Calculated properties

Tl₂Sr₂O₃ (space group I2₁3) by DFT-r2SCAN => theoretical bandgap energy 0.30 eV
LiSnS₂ (space group R-3m) by r²SCAN+rVV10 => cell volume per atom 19.1 Å³ per atom
sodium monouranate (Na₂UO₄) (space group Cmmm) by r²SCAN+rVV10 => net spin moment 0.00 μB per atom
ordered Mg₀.₅Cd₀.₅ (space group Pm-3m) by r²SCAN+rVV10 => ρ_calc 5.50 g/cm3, energy relative to competing phases 19 meV per atom, cohesive energy Ec 1.65 eV per atom, electronic DOS g(EF) 0.31 per eV per atom
Cs₂PdSb₂ (space group Cmcm) by r²SCAN+rVV10 => formation enthalpy -0.62 eV per atom
InSCl (space group P2₁/m) by DFT-HSE06 => theoretical bandgap energy 2.84 eV
Ti₂CH (space group R-3m) by PBEsol, fully quasi-harmonic => fully quasi-harmonic average linear thermal expansivity at 300 K using the PBEsol functional 5.4 ppm/°C
β-boric oxide by r²SCAN+rVV10 (remark: without LO-TO splitting) => highest Γ-point phonon frequency 1261 1/cm